Computed values

| compound | system | functional | remark | N(film)–Ru(electrode) contacts per unit interface area [per nm²] | shortest N(film)–Ru(electrode) distance [angstrom] | avg. contact length, film N to electrode Ru [angstrom] | Al(film)–O(electrode) contacts per unit interface area [per nm²] | shortest Al(film)–O(electrode) distance [angstrom] | avg. contact length, film Al to electrode O [angstrom] |
|---|---|---|---|---|---|---|---|---|---|
| a shorted capacitor of wurtzite AlN (0001) between O-ended RuO2(100) electrodes | 8 cation planes thick, rutile RuO2 strained to fit the film, single domain, at the interface that the polarization points away from | r²SCAN+rVV10 | not checked against measurements; an electrode reconstructed; an interface reacted | 14.4 | 1.72 | 2.01 | 15.6 | 1.78 | 1.83 |